DFT results

Q: What does r2SCAN give for monoclinic ZrKPO5 [C2/c, monoclinic]?
A: The mean distance from the K site to its 3 nearest neighbours is 2.580 Å.